{"formula": "Cu2CeBa2S5", "sg": "C2/m, monoclinic", "xc": "DFT-r2SCAN", "n-type DOS effective mass [m_0]": 22, "conduction-band effective DOS at 300 K [cm⁻³]": 2.5e+21, "splitting between the lowest and second-lowest conduction bands [eV]": 0.00, "hole effective mass m_h* [m_0]": 1.6, "m_h* (DOS) [m_0]": 2.6, "effective density of states for holes at T = 300 K [cm⁻³]": 1e+20}
{"formula": "Li2BaSiSe4", "sg": "I-42m", "xc": "r²SCAN+rVV10", "n-type DOS effective mass [m_0]": 0.40, "conduction-band effective DOS at 300 K [cm⁻³]": 6.4e+18, "splitting between the lowest and second-lowest conduction bands [eV]": 1.67, "hole effective mass m_h* [m_0]": 0.79, "m_h* (DOS) [m_0]": 0.76, "effective density of states for holes at T = 300 K [cm⁻³]": 1.7e+19}
{"formula": "cinnabar-type mercury selenide", "sg": "P3221, trigonal", "measured": "HgSe (zinc blende, F-43m): hole mass 0.78 m_e", "xc": "r²SCAN+rVV10", "n-type DOS effective mass [m_0]": 0.60, "conduction-band effective DOS at 300 K [cm⁻³]": 1.2e+19, "splitting between the lowest and second-lowest conduction bands [eV]": 1.88, "hole effective mass m_h* [m_0]": 1.5, "m_h* (DOS) [m_0]": 3.8, "effective density of states for holes at T = 300 K [cm⁻³]": 1.9e+20}
{"formula": "HgTl2Br4", "sg": "C2/m, monoclinic", "xc": "r²SCAN+rVV10", "n-type DOS effective mass [m_0]": 1.0, "conduction-band effective DOS at 300 K [cm⁻³]": 2.6e+19, "splitting between the lowest and second-lowest conduction bands [eV]": 1.77, "hole effective mass m_h* [m_0]": 1.1, "m_h* (DOS) [m_0]": 2.2, "effective density of states for holes at T = 300 K [cm⁻³]": 8.4e+19}
{"formula": "Cs8Br3Cl4F", "sg": "C2/m", "xc": "r²SCAN+rVV10", "n-type DOS effective mass [m_0]": 0.40, "conduction-band effective DOS at 300 K [cm⁻³]": 6.4e+18, "splitting between the lowest and second-lowest conduction bands [eV]": 0.31, "hole effective mass m_h* [m_0]": 30, "m_h* (DOS) [m_0]": 13, "effective density of states for holes at T = 300 K [cm⁻³]": 1.1e+21}
{"formula": "CsSi", "sg": "P-43n", "xc": "DFT-r2SCAN", "n-type DOS effective mass [m_0]": 2.4, "conduction-band effective DOS at 300 K [cm⁻³]": 9.1e+19, "splitting between the lowest and second-lowest conduction bands [eV]": 0.00, "hole effective mass m_h* [m_0]": 7.5, "m_h* (DOS) [m_0]": 11, "effective density of states for holes at T = 300 K [cm⁻³]": 9.3e+20}
{"formula": "Sn2Al2Se5", "sg": "C2/m, monoclinic", "xc": "r²SCAN+rVV10", "n-type DOS effective mass [m_0]": 0.82, "conduction-band effective DOS at 300 K [cm⁻³]": 1.9e+19, "splitting between the lowest and second-lowest conduction bands [eV]": 0.85, "hole effective mass m_h* [m_0]": 0.90, "m_h* (DOS) [m_0]": 2.4, "effective density of states for holes at T = 300 K [cm⁻³]": 9.4e+19}
{"formula": "barium hexaferrite", "sg": "P63/mmc, hexagonal", "xc": "r²SCAN+U", "n-type DOS effective mass [m_0]": 2.4, "conduction-band effective DOS at 300 K [cm⁻³]": 9.6e+19, "energy of the next same-spin conduction band above the lowest conduction band [eV]": 0.00, "separation between the spin-up and spin-down conduction band minima [eV]": 0.33, "hole effective mass m_h* [m_0]": 3.0, "m_h* (DOS) [m_0]": 3.8}
{"formula": "RbFeHfS3", "sg": "P-1", "xc": "DFT-r2SCAN", "n-type DOS effective mass [m_0]": 2.8, "conduction-band effective DOS at 300 K [cm⁻³]": 1.1e+20, "energy of the next same-spin conduction band above the lowest conduction band [eV]": 0.16, "hole effective mass m_h* [m_0]": 10, "m_h* (DOS) [m_0]": 7.5, "effective density of states for holes at T = 300 K [cm⁻³]": 5.1e+20}
{"formula": "C15H9BrN2O", "sg": "P-1, triclinic", "xc": "r²SCAN+rVV10", "n-type DOS effective mass [m_0]": 6.3, "conduction-band effective DOS at 300 K [cm⁻³]": 3.9e+20, "splitting between the lowest and second-lowest conduction bands [eV]": 0.09, "hole effective mass m_h* [m_0]": 6.6, "m_h* (DOS) [m_0]": 9.0, "effective density of states for holes at T = 300 K [cm⁻³]": 6.8e+20}
{"formula": "Mo3Te2Se4", "sg": "P-6m2, hexagonal", "xc": "r²SCAN+rVV10", "n-type DOS effective mass [m_0]": 2.3, "conduction-band effective DOS at 300 K [cm⁻³]": 9e+19, "splitting between the lowest and second-lowest conduction bands [eV]": 0.00, "hole effective mass m_h* [m_0]": 1.1, "m_h* (DOS) [m_0]": 3.2, "effective density of states for holes at T = 300 K [cm⁻³]": 1.4e+20}
{"formula": "ZnAg2SiS4", "sg": "Pc, monoclinic", "xc": "DFT-r2SCAN", "n-type DOS effective mass [m_0]": 0.23, "conduction-band effective DOS at 300 K [cm⁻³]": 2.8e+18, "splitting between the lowest and second-lowest conduction bands [eV]": 1.00, "hole effective mass m_h* [m_0]": 1.2, "m_h* (DOS) [m_0]": 1.1, "effective density of states for holes at T = 300 K [cm⁻³]": 2.8e+19}
{"formula": "Ca10(PO4)6Te", "sg": "P-3", "xc": "DFT-r2SCAN", "n-type DOS effective mass [m_0]": 1.1, "conduction-band effective DOS at 300 K [cm⁻³]": 2.7e+19, "splitting between the lowest and second-lowest conduction bands [eV]": 1.06, "hole effective mass m_h* [m_0]": 13, "m_h* (DOS) [m_0]": 15, "effective density of states for holes at T = 300 K [cm⁻³]": 1.5e+21}
{"formula": "Na2Ni2PaS4", "sg": "C2/m", "xc": "DFT-r2SCAN", "n-type DOS effective mass [m_0]": 3.4, "conduction-band effective DOS at 300 K [cm⁻³]": 1.6e+20, "energy of the next same-spin conduction band above the lowest conduction band [eV]": 0.36, "hole effective mass m_h* [m_0]": 2.8, "m_h* (DOS) [m_0]": 7.6, "effective density of states for holes at T = 300 K [cm⁻³]": 5.3e+20}
{"formula": "CoMgCsH6", "sg": "P312, trigonal", "xc": "DFT-r2SCAN", "n-type DOS effective mass [m_0]": 2.7, "conduction-band effective DOS at 300 K [cm⁻³]": 1.1e+20, "splitting between the lowest and second-lowest conduction bands [eV]": 1.10, "hole effective mass m_h* [m_0]": 41, "m_h* (DOS) [m_0]": 28, "effective density of states for holes at T = 300 K [cm⁻³]": 3.7e+21}
{"formula": "Se", "sg": "Cc", "measured": "Se (trigonal, P3121): hole mass 1.4 m_e (density-of-states)", "xc": "r²SCAN+rVV10", "n-type DOS effective mass [m_0]": 0.98, "conduction-band effective DOS at 300 K [cm⁻³]": 2.5e+19, "splitting between the lowest and second-lowest conduction bands [eV]": 0.48, "hole effective mass m_h* [m_0]": 0.91, "m_h* (DOS) [m_0]": 2.1, "effective density of states for holes at T = 300 K [cm⁻³]": 7.9e+19}